DFT results

formula & symmetry & method & mean interatomic distance between boron and its 4 nearest neighbouring atoms [Å] \\
\hline
Sc3B2Al3N8 & #6 & r2SCAN & 1.733 \\
AlB2N3 & #36 & PBEsol & 1.587 \\
InGaB2N4 & #6 & PBE & 1.683 \\